Simulation summary

## a-InGaZnO₄ (cooling rate 3 K/ps), O atom (neighbours Ga at 1.84 Å (which has 4 O), Ga at 1.86 Å (4 O), In at 2.16 Å (5 O)), quenched, defect-free, sample ID 6, 1 eV broadening applied, energy calibrant: measured ZnO peak
r²SCAN with half a core hole results
remark: not checked against measurements; a learned potential made the glass
σ_peak (O K-edge absorption, 1st of 2 peaks): 1.11 Mb
X-ray absorption cross-section σ at the 2nd of 2 O K-edge peaks: 1.03 Mb

## wurtzite GaN, Fe incorporated on the Ga sublattice neighboring Mg incorporated on the Ga sublattice, charge 0, spin 2, about Cs symmetry, nucleus: Ga with 4 N at 1.94 to 1.96 Å, 3.21 Å from the atom with the most spin, mean of 2 alike
hybrid DFT (HSE06) results
⁶⁹Ga quadrupole coupling constant: 7.91 MHz
asymmetry parameter η: 0.36
Voronoi spin population of the atom: 0.011 electrons
spin-up minus spin-down s occupation in the atom's PAW sphere: 0.002 electrons
net p-electron spin within the atom's projector augmented-wave sphere: 0.007 electrons
d-orbital spin population in the atom's PAW sphere: 0.003 electrons

## C diffusion along the Σ3 (112)[1-10] symmetric tilt grain boundary in fcc Ir
DFT (r2SCAN) results
remark: this method missed its lab check
energy of substitutional C relative to the lowest-energy C configuration there: 0.97 eV
energy of the C interstitial relative to the lowest-energy C configuration there: 0.00 eV

## Ru_3 on clean C54 TiSi₂(001), most stable structure found, including reactions with the surface
DFT (PBEsol) results
remark: the same calculation in r2SCAN+rVV10 missed its lab check; may include a change of the surface itself; it reacts with the surface, and a lower structure may well be missing; the thin slab distorts; the surface is metastable, as it has a lower form
energy gain per atom on clustering of isolated adatoms (positive if clustering is favorable): 0.45 eV
E_f/atom, referenced to the bulk metal: -1.11 eV
energy released per atom on forming the adsorbed cluster from free gas-phase atoms (positive if exothermic): 8.88 eV

## pristine β-Si₃N₄(0001), F atom (bonded to N; one of 3 alike) of intact adsorbed NF3, at a coverage of 0.67/nm²
HSE06 ΔSCF on r²SCAN+rVV10 geometries results
remark: its lab check passed, but had no case like this; the surface is metastable, as it has a lower form; at best metastable, as a reacted form is lower; less sure, as electrons probably drifted into a level that the hole pulls down
BE(F 1s) relative to E_vac of the surface prior to adsorption (single-line experimental calibration): 694.36 eV

## Al in Fm3̄m, No. 225, He interstitial migration
DFT (r2SCAN) results
remark: not checked against measurements
migration energy for three-dimensional diffusion excluding zero-point energy: 0.14 eV
migration energy for three-dimensional diffusion including zero-point energy: 0.10 eV

## antiparallel bilayer of boron phosphide midway between Ab Ba and Ab Cb stacking, stacking sequence read from the bottom up, capital letters denote anions
HSE06-D3(BJ) on r²SCAN+rVV10 geometries results
remark: not checked against measurements; sensitive to the layer spacing, which this method didn't relax
energy relative to Ab Ba stacking: -22.02 meV per unit cell

## Ta solute at the Σ = 7 (111) twist boundary in face-centred cubic Cu, on Cu sites, solute coverage 0.86 atoms/nm²
LAK + Landauer transport results
remark: the same calculation in r2SCAN missed its lab check on pure metals' clean boundaries; the solute changed the boundary's structure; may not be converged
excess specific resistance relative to the clean boundary: 0.115 fΩ m²
specific resistance: 0.220 fΩ m²
mean electron reflectivity: 19.7 %
Landauer conductance per unit area: 0.8961 ×10¹⁵ S/m²

## elementary step HI* → H* + I* on Cl/Rh(111) (Cl precoverage 7.0 nm⁻²), slab cell with a surface area of 1.01 nm²
optB88-vdW//rev-vdW-DF2 results
remark: the same calculation in rev-vdW-DF2 missed its lab check on clean surfaces' barriers; an adsorbed state may be short-lived
activation energy from the adsorbed reactant: 0.22 eV

## Cl–Si(100)(2×1) with one Si–Cl bond per dimer atom, O atom (in C4H12O4Ti; bonded to C and Ti, and to Si of the surface) of reacted Ti(OMe)4 (turned into C4H12ClO4Ti (with Cl from the slab, on Si)), at a coverage of 0.85/nm²
PBEsol ΔSCF on r²SCAN+rVV10 geometries results
remark: not checked against measurements; other products may be lower
core-level O 1s binding-energy shift (relative to O bonded to C and Ti in gaseous Ti(OMe)4): 0.80 eV

## body-centered cubic Ta, He interstitial migration, path: the lowest for long-range travel
DFT (r2SCAN) results
migration energy barrier: 0.10 eV

## Ga-Zn-O in the amorphous phase (Ga:Zn at. ratio 1:5), O atom (of a hydroxyl; neighbours Zn at 2.00 Å (which has 4 O), Zn at 2.01 Å (4 O), Zn at 2.04 Å (4 O); H at 0.975 Å; 0.98 Å from the defect) at interstitial H (charge -1; as a hydroxyl; nearest metals Zn at 2.2 Å, Zn at 2.4 Å, Zn at 2.4 Å, Zn at 2.4 Å and Zn at 2.8 Å)
DFT (r2SCAN) results
remark: such values missed their lab check; a learned potential made the glass; it may ionize in a larger cell; metals trap two of the electrons, and in HSE06 such forms are almost never as stable as charge +1; includes a lasting rearrangement of the glass
nuclear quadrupole coupling constant C_Q of ¹⁷O: -5.67 MHz
electric field gradient asymmetry parameter: 0.09

## bare Ru(0001) surface, loss peak (mostly the Si-H stretch of SiH bonded to three Ru) in the infrared difference spectrum (after less before, reacting groups only, field normal to the surface, 20 cm-1 line width) of the step SiH3* → SiH2* + H* (earlier: SiH4 dissociates at its bond to H), 1.0 nm² per periodic cell
r²SCAN+rVV10 results
remark: not checked against measurements; other bonds also changed, which the equation doesn't show; the product may have lower forms
IR band strength lost per cell, taken as that of one line with the same peak amplitude: 31 km/mol

## amorphous Al2O3 on amorphous In3GaZn2O8, In vacancy with added H (charge +1; spin moment 1 μB; 1.6 Å into the amorphous In3GaZn2O8 from the interface; nearest its centre are Zn at 1.1 Å, O at 1.6 Å and O at 2.0 Å) in a stack
PBEsol on HSE06 geometries results
remark: atoms' shifts narrowly missed their lab check; one small model of the interface; the passivant doesn't stay bonded at the defect
initial-state ΔBE(O 1s) due to the defect (single atom, 3rd highest ΔBE of 3 site types 4.0 Å from defect center): -0.50 eV
defect-induced initial-state O 1s binding-energy shift for one atom 4.0 Å from the defect center (2nd highest value among 3 site types at that distance): 0.36 eV
change in O 1s binding energy on introducing the defect (initial-state model, single-atom value, highest among 3 kinds of site 4.0 Å from the defect centre): 0.46 eV
initial-state contribution to the defect-induced O 1s binding-energy shift of an atom 4.3 Å from the defect's center: -0.09 eV
initial-state contribution to the defect-induced O 1s binding-energy shift of an atom 4.5 Å from the defect's center: -0.24 eV
initial-state contribution to the defect-induced Ga 2p binding-energy shift of an atom 5.0 Å from the defect's center: 0.18 eV

## Ti2CN in I41/amd, interstitial Cl, most stable site, Cl takes a site of C and pushes that atom out, Cl next to 6 Ti and 8 N and 1 C, host C displaced off the lattice sites, Cl taken from Cl2 gas
DFT (r2SCAN) results
remark: not checked against measurements; the lowest interstitial has a host atom off its site, which may take a high barrier to reach; in the undisturbed crystal it would dissolve less, bind to vacancies much more strongly and perhaps move faster; the small cell strains the interstitial, raising its energy
solution energy E_sol excluding zero-point energy: 6.64 eV
E_sol (with ZPE): 6.68 eV

## O vacancy near the interface of HfO₂/SiO₂ on the Si(001) substrate, 0.3 Å into the Si from interface 1, the upper (001) face of Si against SiO2, total charge 0, reaction: Si-Si + H2O → Si-OH + H-Si
HISS results
remark: one path at one site in one model; the molecule starts bonded to another atom; not checked against measurements
barrier for the forward reaction: 3.54 eV
energy of reaction (final minus initial state): 1.69 eV

## reaction ZrF4* + Si* → ZrF3* + SiF* on Si-terminated ZrSi2(021) (axes c < a < b)
RPBE//rev-vdW-DF2 results
remark: this method puts whole depositions too far uphill
reaction energy with each species adsorbed separately: -0.49 eV

## R3m InGaZnO₄ with 25% of the Ga atoms replaced by Pb (3.1×10²¹ cm⁻³), ordered uncharged dopants in a crystal with separate gallium and zinc layers, r2SCAN-optimized lattice of the undoped material, spin-orbit effects ignored
DFT (r2SCAN) results
remark: not checked against measurements; its carriers are neither clearly free nor bound
doping-induced valence band edge shift (aligned at the host cores): -0.014 eV
unfolded weight at the valence band edge Ev: 92 %
proportion of the VBM wavefunction residing on Pb: 0.2 %

## ZnSe (F-43m) with I on 6.25% of the Se sites (1.4×10²¹ cm⁻³), periodic array of neutral dopants, at the undoped r2SCAN lattice, no spin-orbit coupling
TASK on r²SCAN geometries results
remark: the same calculation in HSE06 missed its lab check
calculated doping-induced band gap change between the host-like band edges: -0.020 eV

## SiO2 in P41212, α-cristobalite structure, in tension along [001], other stresses relaxed
DFT (r2SCAN) results
remark: past the first instability in r2SCAN
strain perpendicular to both the pulling direction and [100] at 30% axial extension: -2.8 %
strain perpendicular to both the pulling direction and [100] at 32.5% axial extension: -3.5 %
strain perpendicular to both the pulling direction and [100] at 35% axial extension: -4.1 %
strain perpendicular to both the pulling direction and [100] at 37.5% axial extension: -4.7 %
strain perpendicular to both the pulling direction and [100] at 40% axial extension: -5.2 %
strain perpendicular to both the pulling direction and [100] at 42.5% axial extension: -5.7 %

## diamond-cubic Ge in Fd3̄m, No. 227, substitutional C dopant neighboring a substitutional Sn dopant, at the measured lattice, charge 0, C3v symmetry, atom: the defect's C, with 3 Ge and 1 Sn as neighbours
DFT (r2SCAN) results
largest wavenumber from the one-atom partial Hessian (rest of the lattice frozen): 511 cm-1
ν̃_E (intermediate-stiffness axis, all other atoms fixed): 510 cm-1
Einstein wavenumber along the softest principal axis (all other atoms fixed): 507 cm-1

## Mg monomer on Pt(100)
transition-state theory on r²SCAN+rVV10 results
remark: this method missed its lab check on barriers
hopping rate per path in the easiest direction at 25 °C: 0.17 s⁻¹
hopping rate per path in the easiest direction at 100 °C: 88 s⁻¹
hopping rate per path in the easiest direction at 250 °C: 110000 s⁻¹
hopping rate per path in the easiest direction at 400 °C: 5.7e+06 s⁻¹

## W(CO)₆ adsorbed on H-terminated 4H-SiC(0001), with one H on each top Si atom, adsorbed as the whole molecule, 1.02 per square nanometre
r²SCAN+rVV10 results
net charge of the adsorbed species by Bader partitioning: -0.02 e
vacuum energy level shift on adsorption: -0.02 eV

## CH₃OH* + Cl* → CH₃O* + HCl* on Mo(321) predosed to 7.2 Cl per nm², slab cell with a surface area of 1.11 nm²
optB88-vdW//rev-vdW-DF2 results
remark: the same calculation in rev-vdW-DF2 missed its lab check on clean surfaces' barriers; the barrier may be too high, as the path starts above the reactants' lowest state
reaction barrier referenced to the separately adsorbed reactants: 1.06 eV
reverse reaction barrier with respect to separately adsorbed products: 0.26 eV

## a-InGaZnO (In:Ga:Zn = 10:1:1), In atom (bonded to 6 O; 3.79 Å from the defect) at an O vacancy holding two H (charge 0; as two H on metals; the missing O was bonded to 3 In and 1 Ga; nearest metals Ga at 1.8 Å, In at 2.3 Å, In at 2.4 Å, In at 2.5 Å and In at 3.6 Å)
DFT (r2SCAN) results
remark: such values missed their lab check, which had only other elements; a learned potential made the glass; includes a lasting rearrangement of the glass
¹¹⁵In nuclear quadrupole coupling constant (C_Q): 233 MHz
electric field gradient asymmetry parameter: 0.74

## a-InGaZnO (In:Ga:Zn = 2:1:3), O atom (bonded to 1 Ga and 2 Zn at 1.82 to 1.92 Å), defect-free, melt-quenched sample 7
LAK on r²SCAN geometries results
remark: such values missed their lab check; a learned potential made the glass
nuclear quadrupole coupling constant C_Q of ¹⁷O: -2.98 MHz

## reaction Hf(MeCp)2* → Hf(cyclo[C(CH2)CHCHCHCH])(MeCp)* + H* on Hf/N-terminated HfN(100)
harmonic transition-state theory on rev-vdW-DF2 results
remark: this method missed its lab check on barriers; the barrier may be too low, as DFT didn't follow the whole path
log10 kf(200 °C) in s⁻¹: 7.8
log10 kf(300 °C) in s⁻¹: 8.6
log10 kf(400 °C) in s⁻¹: 9.2

## orthorhombic Sb2Se3 in Pnma, C on Se's site, on the 4c site with 3 Sb neighbours at a mean 2.87 Å
r²SCAN+rVV10 results
QTAIM charge of the C atom with the defect in the +4 charge state: -0.77 e
QTAIM charge of the C atom with the defect in the +2 charge state: -0.96 e
QTAIM charge of the C atom with the defect in the -2 charge state: -1.46 e

## rhombohedral LaAlO3 in R-3c, Ni on Al's site, net spin 0 μB at charge +1 and 1 μB at charge 0
HISS results
remark: this method missed its lab check
(0/+) charge transition level above the VBM: 1.44 eV
(0/+) charge transition level below the CBM: 4.72 eV

## bilayer of a-Al₂O₃ on top of a-InGaZnO₄, C on O's site with added H (charge +5; 2.7 Å into the amorphous InGaZnO4 from the interface; nearest its centre are C at 1.9 Å, H at 1.9 Å and O at 2.0 Å) in a stack
PBEsol on HSE06 geometries results
remark: atoms' shifts narrowly missed their lab check; one small model of the interface; includes a wider rearrangement of the stack; atoms move off their sites
initial-state contribution to the defect-induced In 3d binding-energy shift of an atom 4.0 Å from the defect's center: 0.67 eV
initial-state contribution to the defect-induced O 1s binding-energy shift of an atom 4.1 Å from the defect's center: 0.93 eV
initial-state contribution to the defect-induced Zn 2p binding-energy shift of an atom 4.2 Å from the defect's center: 0.77 eV
initial-state contribution to the defect-induced Zn 2p binding-energy shift of an atom 4.3 Å from the defect's center: 0.92 eV
initial-state contribution to the defect-induced O 1s binding-energy shift of an atom 4.9 Å from the defect's center: 1.05 eV

## HfB2 in P6/mmm, dissolved V, rich limits set by the pure elements or spontaneous vacancies, ignoring other compounds
optB86b-vdW on r²SCAN geometries results
remark: the same calculation in r2SCAN missed its lab check; may not be converged with the cell's size; this route is in doubt
equilibrium activation energy Q for diffusion via Hf vacancies in the Hf-rich limit, measured from its lowest-energy site: 10.39 eV
activation energy for Hf-vacancy-mediated diffusion at equilibrium under B-rich conditions, referenced to the most stable site: 7.26 eV

## the gas-phase protolysis RuF5 + CH3CH2OH → Ru(CH3CH2O)F4 + HF
CCSD(T)//ωB97X-D3(BJ) results
remark: the same calculation in ωB97M-V missed its lab check on transition metals' reaction enthalpies
ΔH of reaction at 298 K: -92.5 kJ mol⁻¹